{"compound": "calcium titanium oxide CaTi₂O₄", "space_group": "Cmcm, #63", "method": "r2SCAN+U", "computed lowest direct bandgap [eV]": 1.26}